formula & space group & theory & enthalpy of mixing ΔH_mix from the I-4 end members Ag2ZnSiSe4 and Ag2ZnSiS4 [meV atom⁻¹] \\
\hline
Ag2ZnSiSeS3 & No. 1 & LDA & 3.615 \\